CoMn2TaO6 (cobalt manganese tantalum oxide) (space group P1, triclinic) by TM → total magnetic moment per atom 0.20 μ_B/atom
Zr2OsCo intermetallic (space group R-3m, rhombohedral), -1.5% biaxial strain in the (110) plane by HSE (remark: not the ground state) → total magnetic moment per atom 0.00 μ_B/atom
CsScMnI6 (space group P312) by r²SCAN → total magnetic moment per atom 0.56 μ_B/atom
CrPd6In intermetallic (space group P4/mmm, tetragonal) by GAM → total magnetic moment per atom 0.00 μ_B/atom